Within r2SCAN on r2SCAN+rVV10 geometries, a free-standing (100) film of 4 cation layers cut from polar orthorhombic (Pca21) HfO2 (polar axis c, with 2 H2O taken up on each face per 25 Å² cell) (remark: not checked against measurements) is found to have a formation energy relative to monoclinic P21/c bulk and gas-phase H2O at 0 K of 21.6 meV per cation.